Calculated properties

We ran GGA-PBEsol on calcium zirconium oxide in P4mm and found that its ΔH_f is -3.30 eV atom⁻¹. In the lab, CaZrO3 (Pnma) shows a formation enthalpy of -1765.2 kJ/mol, or -3.6591 eV/atom (298 K). We ran r2SCAN+rVV10 on InSc4BN6 in P3m1 and found that its ΔH_f is -1.26 eV atom⁻¹. We ran revPBE on Hf2ZrC3 in P-3m1 (remark: doubtful: it includes the strain energy of another functional's geometry) and found that its ΔH_f is -0.97 eV atom⁻¹. We ran LDA on Al2WB2 in Imm2 (remark: doubtful: it includes the strain energy of another functional's geometry) and found that its ΔH_f is 0.11 eV atom⁻¹. We ran GGA-PBEsol on MoNb2Ti2N5 in Cm and found that its ΔH_f is -1.36 eV atom⁻¹. When NbW2HfO8 in P2/m is calculated with AM05, the ΔH_f is -2.39 eV atom⁻¹. We ran SCAN on SnZr2HfS8 in C2/m (remark: doubtful: it includes the strain energy of another functional's geometry) and found that its ΔH_f is -1.41 eV atom⁻¹. We ran GGA-PBE on ScTm in P-6m2 and found that its ΔH_f is 0.05 eV atom⁻¹. When AlInPAs in Pmm2 is calculated with GGA-PBE, the ΔH_f is -0.39 eV atom⁻¹. When VAg8O6 in P63cm is calculated with PBE+U, the ΔH_f is -0.69 eV atom⁻¹. We ran GGA-PBEsol on CrTaHfN3 in Imm2 and found that its ΔH_f is -1.21 eV atom⁻¹. We ran PET-OMat-S (machine-learned potential) on InLiPI in R3m and found that its ΔH_f is -0.55 eV atom⁻¹. When MoNbSe4 in Cm is calculated with r2SCAN+rVV10+SOC (remark: doubtful: it includes the strain energy of another functional's geometry), the ΔH_f is -0.86 eV atom⁻¹. We ran GGA-PBE on Ta3Si4C5Ge2 in Cm (remark: doubtful: it includes the strain energy of another functional's geometry) and found that its ΔH_f is 0.10 eV atom⁻¹. When Pd9Fe3Dy2P7 in Pm is calculated with GGA-PBE, the ΔH_f is -0.62 eV atom⁻¹. When a sheet of Al4Se3S is calculated with PET-MAD-S 1.6 (machine-learned potential), the ΔH_f is -0.87 eV atom⁻¹. When Pt7Li in Fm-3m is calculated with GGA-PBE, the ΔH_f is -0.26 eV atom⁻¹. When tin monocarbide in P3m1 is calculated with r2SCAN+rVV10 (remark: doubtful: it includes the strain energy of another functional's geometry), the ΔH_f is 1.22 eV atom⁻¹. When V2Pb3O7 in I4/mmm is calculated with r²SCAN, the ΔH_f is -1.89 eV atom⁻¹. When Re2Sn2S7Se in P3m1 is calculated with PET-MAD-S 1.6 (machine-learned potential) (remark: doubtful: it includes the strain energy of another functional's geometry), the ΔH_f is -0.18 eV atom⁻¹. When Nb5Te4 in I4/m is calculated with LDA (remark: doubtful: it includes the strain energy of another functional's geometry), the ΔH_f is -0.41 eV atom⁻¹. When ordered In0.4Ga0.6N in C2 is calculated with SevenNet-l3i5 (machine-learned potential), the ΔH_f is -0.25 eV atom⁻¹. When TiZrN2O in Cm is calculated with GGA-PBEsol, the ΔH_f is -2.10 eV atom⁻¹. When BST 50/50 in P4/mmm is calculated with r²SCAN, the ΔH_f is -3.47 eV atom⁻¹.